Calculated properties

* Th3Al2 in P4/mbm: r2SCAN+SOC (remark: doubtful: the cell's symmetry or starting geometry may have kept it from a lower structure) density of states within about 0.4 eV of the Fermi level 1.011 states/eV per atom
* rock-salt LaSb: PBEsol density of states within about 0.4 eV of the Fermi level 0.196 states/eV per atom
* Zr2Au in I4/mmm: PBE (remark: doubtful: the average over energy may be far from the value at the Fermi level itself, and can even change the other way) density of states within about 0.4 eV of the Fermi level 0.682 states/eV per atom
* Ag11CuSn4 in Fmm2, neutral Sn vacancy (site 1 of 2), 32-atom cell: r2SCAN density of states within about 0.4 eV of the Fermi level 0.264 states/eV per atom